DFT results

Compound & Space group & Case & Functional & Remark & Result \\
\hline
intermetallic AuAg4Ga & Amm2 & Au_Ga (q = 0) center, 36-atom cell, from the pure elements & r²SCAN & - & formation energy -0.37 eV \\
CaAg6Al6 & C2/m & neutral Ca-on-Ag antisite (site 1 of 3), 26-atom cell, from the pure elements & PBEsol & - & formation energy -0.92 eV \\
Fr2VOF5 & I4mm & N_O center, 1 in 4 & r²SCAN & doubtful: the run may have ended in a false, metastable or unconverged electronic or spin state & average distance from the impurity site to its closest neighbour 1.731 Å \\
ordered In0.5Ga0.5Se & P3m1 & nanosheet, 1 layer & rev-vdW-DF2 & - & ΔHf -0.45 eV/atom \\